At the r2SCAN+rVV10 level, the reaction N-[C4H8O]* + Ru(EtCp)2 → N-Ru(EtCp)* + [C4H8O]EtCp* (Ru(EtCp)2 = bis(ethylcyclopentadienyl)ruthenium) at a full inhibitor layer of butanal (bound by butanal → C4H8O*; 0.9 per nm²) on amorphous Si₃N₄ surface with 4.3 NH₂ nm⁻² and 4.3 NH nm⁻² (A = 1.16 nm² per cell) (remark: not checked against measurements; a structure isn't fully relaxed; from a constrained structure, not a true saddle; its edge-sharing tetrahedra may be unusually reactive; one patch of a glass that a learned potential made; the slab has a lower form) shows an apparent activation energy relative to the separated reactants of 4.91 eV and a reaction barrier from the adsorbed state of 5.98 eV.

At the r2SCAN+rVV10 level, the reaction Mo(NMe2)4 → C8H23MoN4* + H* (by C-H scission; Mo(NMe2)4 = tetrakis(dimethylamido)molybdenum) at a full inhibitor layer of aniline (bound by aniline → C6H6N* + ½ H2; 2.0 per nm²) on clean W(110) (A = 1.48 nm² per cell) (remark: not checked against measurements; an unconfirmed saddle) shows an apparent activation energy relative to the separated reactants of -0.38 eV, a reaction barrier from the adsorbed state of 0.57 eV and a change in transition-state energy due to the inhibitor (inhibited − uninhibited, most favorable site on each) of 4.01 eV.

According to ωB97M-V//r2SCAN+rVV10, the reaction [C2H3O2]* + Ru(cymene)(chd) → [C2H3O2]Ru(cymene)* + chd (Ru(cymene)(chd) = (1,3-cyclohexadiene)(p-cymene)ruthenium) at a full inhibitor layer of acetic acid (bound by AcOH + OH* → C2H3O2* + H2O; 0.7 per nm²) on amorphous SiO₂ with a methylated surface, used as a model of SiOCH, having 2.8 Si-CH₃ and 1.4 OH per square nanometer (A = 1.45 nm² per cell) (remark: not checked against measurements; from a constrained structure, not a true saddle; one patch of a glass that a learned potential made; the constraint may raise the top; the slab may have a lower form; the true top may be higher) has an apparent activation energy relative to the separated reactants of 2.62 eV and a reaction barrier from the adsorbed state of 3.51 eV.

At the r2SCAN+rVV10 level, the reaction O-[C4H12NSi]* + MoCl5 → O-MoCl4* + [C4H12NSi]Cl* at a full inhibitor layer of bis(dimethylamino)dimethylsilane (bound by SiMe2(NMe2)2 + H* → SiC4H12N* + C2H7N; 2.0 per nm²) on amorphous TiO₂ surface with an OH density of 4.1 nm⁻² (A = 1.46 nm² per cell) (remark: not checked against measurements; one patch of a glass that a learned potential made) shows an apparent activation energy relative to the separated reactants of 0.07 eV and a ΔE_rxn (separated reactants → adsorbed products) of -0.93 eV.